crystal & space group & case & method & remark & result \\
\hline
beta-NiMn & - & - & DFT (PBEsol) & without LO-TO splitting & top optical phonon 256 cm-1 \\
CdTiPAs & R3m & -1% biaxial strain in the (0001) plane & DFT (PBEsol) & - & volume 24.0 Å³/atom \\
ordered Ba0.5Sr0.5ZnOS & Amm2 & -2.25% biaxial strain in the (001) plane & DFT (PBEsol) & - & lattice constant a 5.818 Å; lattice constant b 3.765 Å; lattice constant c 12.81 Å; density 5.348 g/cm³; mean distance to the nearest neighbour 2.230 Å; shortest distance from O to its first shell of neighbours 1.962 Å \\
CdMgC2S6 & R-3 & +1% biaxial strain in the (0001) plane, other dimensions held & DFT (PBE) & - & mean electron mass 0.51 m_e \\
barium fluorogermanate & R-3m & +2.4% biaxial strain in the (0001) plane, other dimensions held & hybrid DFT (HSE06) & - & calculated band gap 7.83 eV \\
LaHg3 & Pm-3m & - & PBEsol+D3(BJ) & - & density of states within about 0.2 eV of the Fermi level 1.074 states/eV per atom; mean Fermi velocity 3.898 10⁵ m/s \\
ordered In0.5Al0.25Ga0.25P0.75As0.25 & Pmm2 & - & DFT (PBE) & - & volume 24.2 Å³/atom \\
cubic perovskite caesium lead bromide & - & - & SCAN & - & energy of formation -1.55 eV/atom \\
Sn3SiGe2 & Imm2 & - & DFT (PBE) & doubtful & density of states within about 0.2 eV of the Fermi level 0.104 states/eV per atom \\
ordered Hf0.25Zr0.25Ti0.5Si2 & Cm & +2.4% biaxial strain in the (001) plane & DFT (LDA) & - & density of states within about 0.4 eV of the Fermi level 0.309 states/eV per atom \\
Sr2TiMnO6 & P4/mmm & at 8 GPa & DFT (PBEsol) & not the ground state & largest spin moment on one atom 2.550 μB \\
SrPbSn2O6 & Pmm2 & - & DFT (PBEsol) & without LO-TO splitting & top optical phonon 735 cm-1 \\